First-principles data

At the r2SCAN+rVV10 level, La0.57Ta0.37Ba0.06O1.84 glass (remark: a learned potential made the glass; this method failed its lab check; its conductivities tend to be low) shows an Allen–Feldman thermal conductivity κAF at T = 600 K of 0.765 W/m-K.
At the r2SCAN+rVV10 level, Sn0.51In0.23Hf0.17Zn0.09O1.8 glass (remark: a learned potential made the glass; this method failed its lab check; its conductivities tend to be low) shows an Allen–Feldman thermal conductivity κAF at T = 600 K of 0.919 W/m-K.
At the r2SCAN+rVV10 level, amorphous Ta63La37 oxide (remark: a learned potential made the glass; this method failed its lab check; its conductivities tend to be low) shows an Allen–Feldman thermal conductivity κAF at T = 600 K of 0.776 W/m-K.
According to r2SCAN+rVV10, Al0.55Si0.45O1.72 glass (remark: a learned potential made the glass; this method failed its lab check; its conductivities tend to be low) has an Allen–Feldman thermal conductivity κAF at T = 600 K of 1.30 W/m-K.
At the r2SCAN+rVV10 level, ZnGaInOx glass (Zn:Ga:In = 38:37:25) (remark: a learned potential made the glass; this method failed its lab check; its conductivities tend to be low) shows an Allen–Feldman thermal conductivity κAF at T = 100 K of 0.455 W/m-K, an Allen–Feldman thermal conductivity κAF at T = 150 K of 0.586 W/m-K, an Allen–Feldman thermal conductivity κAF at T = 200 K of 0.672 W/m-K, an Allen–Feldman thermal conductivity κAF at T = 250 K of 0.731 W/m-K, an Allen–Feldman thermal conductivity κAF at T = 400 K of 0.820 W/m-K and an Allen–Feldman thermal conductivity κAF at T = 500 K of 0.847 W/m-K.
At the r2SCAN+rVV10 level, Ti0.61Si0.39Ox glass (remark: a learned potential made the glass; this method failed its lab check; its conductivities tend to be low) shows an Allen–Feldman thermal conductivity κAF at T = 100 K of 0.468 W/m-K, an Allen–Feldman thermal conductivity κAF at T = 150 K of 0.655 W/m-K, an Allen–Feldman thermal conductivity κAF at T = 200 K of 0.788 W/m-K, an Allen–Feldman thermal conductivity κAF at T = 250 K of 0.887 W/m-K, an Allen–Feldman thermal conductivity κAF at T = 400 K of 1.06 W/m-K and an Allen–Feldman thermal conductivity κAF at T = 500 K of 1.12 W/m-K.
According to r2SCAN+rVV10, amorphous Ge28Sn8Te64 (remark: a learned potential made the glass; this method failed its lab check; its conductivities tend to be low) has an Allen–Feldman thermal conductivity κAF at T = 100 K of 0.142 W/m-K, an Allen–Feldman thermal conductivity κAF at T = 150 K of 0.147 W/m-K, an Allen–Feldman thermal conductivity κAF at T = 200 K of 0.149 W/m-K, an Allen–Feldman thermal conductivity κAF at T = 250 K of 0.150 W/m-K, an Allen–Feldman thermal conductivity κAF at T = 400 K of 0.151 W/m-K and an Allen–Feldman thermal conductivity κAF at T = 500 K of 0.151 W/m-K.
According to r2SCAN+rVV10, amorphous Sb60S40 (remark: a learned potential made the glass; this method failed its lab check; its conductivities tend to be low) has an Allen–Feldman thermal conductivity κAF at T = 600 K of 0.179 W/m-K.
According to r2SCAN+rVV10, Al0.53Ge0.36Sr0.11O1.62 glass (remark: a learned potential made the glass; this method failed its lab check; its conductivities tend to be low) has an Allen–Feldman thermal conductivity κAF at T = 600 K of 1.02 W/m-K.
According to r2SCAN+rVV10, amorphous Al66Zr34 oxide (remark: a learned potential made the glass; this method failed its lab check; its conductivities tend to be low) has an Allen–Feldman thermal conductivity κAF at T = 100 K of 0.464 W/m-K, an Allen–Feldman thermal conductivity κAF at T = 150 K of 0.711 W/m-K, an Allen–Feldman thermal conductivity κAF at T = 200 K of 0.902 W/m-K, an Allen–Feldman thermal conductivity κAF at T = 250 K of 1.04 W/m-K, an Allen–Feldman thermal conductivity κAF at T = 400 K of 1.28 W/m-K and an Allen–Feldman thermal conductivity κAF at T = 500 K of 1.36 W/m-K.
According to r2SCAN+rVV10, amorphous Si20Te80 (remark: a learned potential made the glass; this method failed its lab check; its conductivities tend to be low) has an Allen–Feldman thermal conductivity κAF at T = 600 K of 0.113 W/m-K.
According to r2SCAN+rVV10, Si-N glass (6 at.% N, balance Si, 2.399 g/cc) (remark: a learned potential made the glass; this method failed its lab check; its conductivities tend to be low) has an Allen–Feldman thermal conductivity κAF at T = 100 K of 0.460 W/m-K, an Allen–Feldman thermal conductivity κAF at T = 150 K of 0.611 W/m-K, an Allen–Feldman thermal conductivity κAF at T = 200 K of 0.697 W/m-K, an Allen–Feldman thermal conductivity κAF at T = 250 K of 0.748 W/m-K, an Allen–Feldman thermal conductivity κAF at T = 400 K of 0.815 W/m-K and an Allen–Feldman thermal conductivity κAF at T = 500 K of 0.832 W/m-K.
At the r2SCAN+rVV10 level, Se0.41As0.33Sb0.26 glass (remark: a learned potential made the glass; this method failed its lab check; its conductivities tend to be low) shows an Allen–Feldman thermal conductivity κAF at T = 100 K of 0.141 W/m-K, an Allen–Feldman thermal conductivity κAF at T = 150 K of 0.149 W/m-K, an Allen–Feldman thermal conductivity κAF at T = 200 K of 0.152 W/m-K, an Allen–Feldman thermal conductivity κAF at T = 250 K of 0.154 W/m-K, an Allen–Feldman thermal conductivity κAF at T = 400 K of 0.156 W/m-K and an Allen–Feldman thermal conductivity κAF at T = 500 K of 0.156 W/m-K.
According to r2SCAN+rVV10, amorphous Nb58Si42 oxide (remark: a learned potential made the glass; the cells have voids; this method failed its lab check; its conductivities tend to be low) has an Allen–Feldman thermal conductivity κAF at T = 100 K of 0.371 W/m-K, an Allen–Feldman thermal conductivity κAF at T = 150 K of 0.495 W/m-K, an Allen–Feldman thermal conductivity κAF at T = 200 K of 0.581 W/m-K, an Allen–Feldman thermal conductivity κAF at T = 250 K of 0.645 W/m-K, an Allen–Feldman thermal conductivity κAF at T = 400 K of 0.760 W/m-K and an Allen–Feldman thermal conductivity κAF at T = 500 K of 0.801 W/m-K.
At the r2SCAN+rVV10 level, Y0.76Zr0.17Si0.07Ox glass (remark: a learned potential made the glass; this method failed its lab check; its conductivities tend to be low) shows an Allen–Feldman thermal conductivity κAF at T = 100 K of 0.488 W/m-K, an Allen–Feldman thermal conductivity κAF at T = 150 K of 0.668 W/m-K, an Allen–Feldman thermal conductivity κAF at T = 200 K of 0.787 W/m-K, an Allen–Feldman thermal conductivity κAF at T = 250 K of 0.865 W/m-K, an Allen–Feldman thermal conductivity κAF at T = 400 K of 0.978 W/m-K and an Allen–Feldman thermal conductivity κAF at T = 500 K of 1.01 W/m-K.
According to r2SCAN+rVV10, amorphous Ge45Sb11Se29Te15 (remark: a learned potential made the glass; this method failed its lab check; its conductivities tend to be low) has an Allen–Feldman thermal conductivity κAF at T = 600 K of 0.186 W/m-K.